R-MnO2, ion: H, by: interstitial, directions: 1 | a search for hops corrected in HSE06 (with a learned potential, which alone relaxed some or all structures) (remark: here with no correction for the supercell's size) | migration barrier for interstitial H along the easiest path, by HSE06: 0.58 eV
Ba3 Ga2 O9 W1 [P-3m1, trigonal], ion: H, by: interstitial, directions: 1 | a search for hops corrected in HSE06 (with a learned potential, which alone relaxed some or all structures) | migration barrier for interstitial H along the easiest path, by HSE06: 0.33 eV
scheelite-type GdAsO4, ion: H, by: interstitial, directions: 1 | a search for hops corrected in HSE06 (with a learned potential, which alone relaxed some or all structures) | migration barrier for interstitial H along the easiest path, by HSE06: 0.29 eV
Gd3 O6 Y1 [R-3, rhombohedral] | a search for hops corrected in HSE06 (with a learned potential, which alone relaxed some or all structures) | migration barrier for interstitial H along the easiest path, by HSE06: 0.64 eV
karrooite (MgTi2O5) [Cmcm, orthorhombic] | HSE06 (on a learned potential's structures, which DFT didn't relax again where its forces were small, with any size correction from that potential's own relaxations, and in HSE06's lattice) | migration barrier for interstitial H along the easiest path, by HSE06: 0.52 eV
Li2VO3 [C2/m], ion: H, by: interstitial, directions: 1 | a search for hops corrected in HSE06 (with a learned potential, which alone relaxed some or all structures) (remark: here with no correction for the supercell's size) | migration barrier for interstitial H along the easiest path, by HSE06: 0.52 eV